Calculated properties

Task: estimate the DFT-PBEsol result for the (110) surface of MnCoAlSi (F-43m) (4.0 Å film) (remark: doubtful).
Answer: DOS within ~0.2 eV of EF 1.979 states/eV per atom

Task: estimate the MACE-MPA-0 (machine-learned potential) result for a neutral Ti monovacancy in TiWAl6 (P4/mmm, No. 123) (32-site supercell, all Δμ = 0 relative to the elemental phases).
Answer: energy of formation 2.7 eV

Q: What does PET-OMAD-S (machine-learned potential) give for a (10-11)-oriented surface of hcp elemental iron (11.2 Å slab)?
A: The E_surf is 3.2 J/m².
Measurements on Fe (Im-3m) find a mean surface energy of 2.1 J/m² (generally measured just below the melting point).

Task: estimate the DFT-PBEsol result for ordered Ga0.8Al0.2As (I-4, No. 82).
Answer: lattice parameter a 8.995 Å, cell parameter along the c axis 5.689 Å, density 4.909 g cm⁻³, average nearest-neighbor distance ⟨dNN⟩ 2.462 Å and smallest interatomic separation 2.459 Å

Q: What does DFT-PBEsol give for a neutral As monovacancy (site 2 of 2) in ordered AlP0.6As0.4 (Cm, No. 8) (30-atom supercell)?
A: The average outward displacement of the defect's nearest neighbors is -0.311 Å and the maximum host-atom displacement is 0.364 Å.

Task: estimate the DFT-PBE result for TaNbO5 (Pmc2_1, No. 26) (remark: doubtful: it includes the strain energy of another functional's geometry).
Answer: formation enthalpy -2.7 eV atom⁻¹

Q: What does DFT-r2SCAN give for a (11-20)-oriented surface of Y2ScGaN4 (R3m, No. 160) (4.9 Å slab)?
A: The electron affinity χ is 2.3 eV.

Task: estimate the DFT (LDA) result for a two-dimensional crystal of TaMoS4 (C2/m, No. 12) (1-layer-thick film).
Answer: work function 6.3 eV

Task: estimate the DFT-PBEsol result for YGaAl2O6 (R3, No. 146).
Answer: formation enthalpy -2.9 eV atom⁻¹

Task: estimate the PBE0@PBE result for hafnium(IV) oxide (HfO2) (Pbca, No. 61).
Answer: calculated bandgap 6.6 eV
As measured, HfO2 (monoclinic, P21/c) has a band gap of 6.0 eV (approximate).

Task: estimate the HSEsol result for a sheet of Sn2Pt2Se3S5 (remark: doubtful).
Answer: VBM depth below vacuum 6.2 eV

Task: estimate the DFT-PBE result for a two-dimensional crystal of ZrTaSnSe6.
Answer: DOS within ~0.4 eV of EF 0.288 states/eV per atom